Computed values

Q: What does SCAN give for MnSi [P63/mmc, No. 194] (remark: doubtful: it includes the strain energy of another functional's geometry)?
A: The energy relative to the P213 structure is 587.6 meV/atom.

Q: What does LDA give for ordered GeS0.25Se0.625Te0.125 [Pm, No. 6] ([100] axis strained uniaxially by -1%)?
A: The hole mass (harmonic mean over directions) is 0.434 m_e.

Task: estimate the mBJ result for GaN (sheared by +3% between the [1-100] and [0001] axes).
Answer: calculated smallest direct gap 3.057 eV
Experiment gives unstrained GaN (P63mc) a band gap of 3.4 eV (bulk).

Q: What does PBEsol give for InCu7O4 [P2/m, No. 10]?
A: The lattice constant a is 4.291 Å, the lattice constant b is 5.761 Å, the density is 6.241 g/cm³, the mean distance to the nearest neighbour is 1.889 Å, the β of the conventional cell is 100.7 ° and the shortest distance from Cu to its first shell of neighbours is 1.829 Å.